Computed values

mTASK run on Pb8SSe7 (Pmmm), neutral Pb vacancy (site 2 of 4), 32-atom cell finished: theoretical largest gap near EF = 1.594 eV, theoretical energy gap between occupied and unoccupied states = 0.000 eV
HISS run on (100)-oriented InBiSe3 surface (Pnma), 14.7 Å film (remark: doubtful: it includes the strain energy of another functional's geometry) finished: surface energy per unit area = 0.35 J m⁻²
DFT-LDA run on FeReP (Pnma) (remark: doubtful: it includes the strain energy of another functional's geometry) finished: ΔHf = -0.55 eV atom⁻¹
PET-OMat-S (machine-learned potential) run on 3R-InAgO2, point defect Se_Ag, 1 in 16 finished: energy of substitution = 0.69 eV
r²SCAN+D3(BJ) run on TeO3 (R-3c), Be substituting for Te, 1 in 8 (remark: doubtful: it includes the strain energy of another functional's geometry) finished: energy of substitution = 4.92 eV
SCAN run on PdRuSc2 (P4/mmm) (remark: doubtful) finished: electronic density of states near the Fermi level (within about 0.4 eV) = 0.287 states/eV per atom
LAK run on α-PbO2, point defect Si_Pb, 1 in 8 (remark: doubtful: it includes the strain energy of another functional's geometry) finished: energy of substitution = -3.55 eV
MVS run on NpS (Fm-3m) finished: net spin moment = 1.75 μB/atom
DD-r²SCANH run on zinc-blende ZnO, point defect Ge_Zn, 1 in 16 finished: theoretical largest gap near EF = 1.541 eV, theoretical energy gap between occupied and unoccupied states = 1.007 eV [experiment: undoped ZnO (zinc blende, F-43m): band gap = 3.27 eV]
SevenNet-0 (machine-learned potential) run on Sn5AlMn6Zr (P-6m2) finished: K0 = 92 GPa
HSE06 hybrid DFT run on CuSn2 (Fm-3m), (111) surface, 18.5 Å film (remark: doubtful: it includes the strain energy of another functional's geometry) finished: surface energy per unit area = 0.50 J m⁻²
HSE06 hybrid DFT run on AlZnV4C2 (Amm2) finished: electronic density of states near the Fermi level (within about 0.4 eV) = 0.441 states/eV per atom
rVV10 run on CaPS3 (R-3), point defect Ca_i^0, 40-atom cell (remark: doubtful: the moment doesn't fit the electron count, so bands are partly filled on this k-mesh) finished: total spin moment ms of the cell = 0.966 μB, maximum local spin moment = 0.022 μB
vdW-DF2 run on (101)-oriented Cu5Ag2 surface (I4/mmm), 8.2 Å film finished: electron work function = 4.82 eV
r²SCAN+D3(BJ)-ATM run on Mo3W2S4Se6 (Cm) (remark: doubtful) finished: electron effective mass = 0.70 m₀
r2SCAN meta-GGA run on double perovskite TaAlSr2O6, point defect Na_Sr, 1 in 8 finished: energy of substitution = 4.87 eV